DFT results

Within PBEsol, Ta substituting for Al at the Σ3 (112)[1-10] symmetric tilt grain boundary in CsCl-type IrAl (one solute atom per 0.88 nm²) (remark: not checked against measurements) is found to have an impurity segregation energy at the most favourable site with respect to a substitutional lattice site in bulk IrAl (negative = exothermic) of -0.93 eV.
Within PBEsol, Cl substituting for Al at the coincidence interface of IrAl(110) with O-terminated α-quartz SiO2(0001) (one solute atom per 1.27 nm², matched at 10:6 surface cells, rotated by 0°, SiO2 strained by 1.4% and -0.6%) (remark: not checked against measurements; an idealized interface, with no sites tried inside the SiO2; the partner has distorted; the solute relaxes over 1 Å off that site) is found to have an impurity segregation energy at the most favourable site with respect to a substitutional lattice site in bulk IrAl (negative = exothermic) of -3.20 eV.